Simulation summary

MACE-MPA-0 (machine-learned potential) run on BaYLiSe3 (space group Cmcm, no. 63) finished: bulk modulus B_0 = 41 GPa
HSE06 run on Hg3PbS2Se2 (space group Cmm2) (remark: doubtful: it relaxed to a cell whose proportions differ from the given one's by over 8%) finished: calculated lowest direct band-gap energy E_dir = 1.689 eV
PBEsol run on WTi2Al3 (space group Amm2, no. 38), +2.4% uniaxial deformation along [001] finished: V/N = 16 A^3/atom
HSE06 run on UPtSb (space group P63/mmc, no. 194) (remark: doubtful: it includes the strain energy of another functional's geometry) finished: formation energy from the elements = -0.8 eV/atom
rSCAN run on ordered Cd0.8Zn0.2S (space group I-4m2, no. 119), (001) biaxial strain, ε = -2.4% finished: calculated lowest direct band-gap energy E_dir = 1.590 eV
SCAN run on CdIr2Ga2 (space group P4/mbm, no. 127) (remark: doubtful: it includes the strain energy of another functional's geometry) finished: formation energy from the elements = -0.3 eV/atom
DSH run on RbHg2GaTe4 (space group I222, no. 23), cell parameters taken from RbHg2InTe4 finished: calculated lowest direct band-gap energy E_dir = 2.152 eV
r2SCAN run on InAlO3 (space group R3c, no. 161), (10-10) biaxial strain, ε = -1% finished: minimum optical phonon frequency ω_min at the Γ point (imaginary modes negative) = 150.4 1/cm, orientationally averaged electronic relative permittivity ε_r,∞ = 3.845, long-wavelength index of refraction (isotropic average) = 1.961